Simulation summary

Crystal  Symmetry  Case  Method  Remark  Result
carborundum  P6<sub>3</sub>mc  Sc on Si's site at the C core of the basal 30° Shockley partial, 4H polytype, Burgers vector 1/3⟨1-100⟩, line along ⟨11-20⟩, glide plane (0001), core structure: glide set, with its core atoms paired along the line, one defect per 12.3 Å of line  r²SCAN  this method missed its lab check in Si  defect–dislocation binding energy at E<sub>F</sub> = E<sub>V</sub> + 0.44 eV, positive for attraction 1.33 eV; defect–dislocation binding energy at E<sub>F</sub> = E<sub>V</sub> + 1.85 eV, positive for attraction 0.96 eV
gallium monoarsenide  F-43m  N on As's site at the As core of the 30° Shockley partial, Burgers vector 1/6⟨112⟩, line along ⟨110⟩, glide plane (111), core structure: glide set, with its core atoms paired along the line, one defect per 16.0 Å of line  r²SCAN  this method missed its lab check in Si; includes the potential of a charged line, which depends on the cell  dislocation binding energy with the Fermi level at the middle of the band gap, positive if attractive, defect charge 0 in the bulk and -2 at the dislocation core 0.76 eV
elemental silicon  Fd-3m  Ag on Si's site at the Frank partial of interstitial type, Burgers vector 1/3⟨111⟩, line along ⟨110⟩, fault plane (111), core structure: 5/7 ring, with every atom fourfold, one defect per 15.4 Å of line  HSE06 on r2SCAN geometries  the same calculation in r2SCAN missed its lab check  dislocation binding energy with the Fermi level at the middle of the band gap, positive if attractive, defect charge 0 in the bulk and -1 at the dislocation core 2.40 eV; binding energy to the dislocation in charge state -1 (positive = attractive) 2.61 eV